When SiH₃CH₃* dissociation into CH₃* and SiH₃* on Mo(110) is calculated with RPBE//rev-vdW-DF2 (remark: it probably has a faster way to split), the energy barrier for the surface reaction from the adsorbed initial state is 0.53 eV and the ETS − E(gas-phase reactant) is -0.66 eV.